Simulation summary

| crystal | case | method | remark | C_Q (e²qQ/h) of ¹⁷O [MHz] |
|---|---|---|---|---|
| amorphous gallium zinc oxide with an atomic Ga:Zn ratio of 5:1 | O atom (bonded to 3 Ga; 3.80 Å from the defect) at an O vacancy (charge 0; the missing O was bonded to 3 Ga; nearest metals Ga at 1.6 Å, Ga at 1.7 Å, Ga at 2.1 Å, Zn at 2.8 Å and Ga at 3.0 Å) | HSE06 on r²SCAN geometries | such values missed their lab check; a learned potential made the glass | 5.36 |